DFT (r2SCAN) predicts that Sc5Mg4Cu (P4/mmm) has a net magnetic moment μ of 0.12 μB per atom.
r2SCAN+U gives Cs2CuNi3F12 (R-3m) a net magnetic moment μ of 0.17 μB per atom.
r2SCAN+rVV10 predicts that C₂₈H₂₈N₂Ni₂O₁₄ (P1̄) has a net magnetic moment μ of 0.00 μB per atom.
DFT (r2SCAN) predicts that K₃YIr₂O₉ (P6₃/mmc) has a net magnetic moment μ of 0.00 μB per atom.
DFT (r2SCAN) gives WPt12In3 (P4/mmm) a net magnetic moment μ of 0.01 μB per atom.
r2SCAN+U+rVV10 gives KPbMnBr₆ (P3̄1c) a net magnetic moment μ of 0.44 μB per atom.
DFT (r2SCAN) gives Li₃Sc₃TcO₈ (R3̄m) a net magnetic moment μ of 0.00 μB per atom.
DFT (r2SCAN) gives ZrFeRhGa (F4̄3m) a net magnetic moment μ of 0.00 μB per atom.
r2SCAN+U gives Tl₂NpF₆ (Cmcm) a net magnetic moment μ of 0.33 μB per atom.
DFT (r2SCAN) gives La2Ce2H9 (I4/mmm) a net magnetic moment μ of 0.19 μB per atom.
r2SCAN+rVV10 predicts that C8H20N2NiO6 (P21/c) has a net magnetic moment μ of 0.05 μB per atom.
DFT (r2SCAN) predicts that VCoRuZn (F4̄3m) has a net magnetic moment μ of 0.00 μB per atom.